Calculated properties

otherwise Cl-covered Si(001)-2×1, reaction SiH3Cl(g) → SiH2Cl* + H* (dissociative adsorption) at the two atoms of one dimer (bare Si and bare Si), 2.36 nm² cell by RPBE//r2SCAN+rVV10 (remark: not checked against measurements) → energy change on reactant adsorption (adsorbed minus separated) -0.03 eV, reaction energy relative to the separated reactants -1.61 eV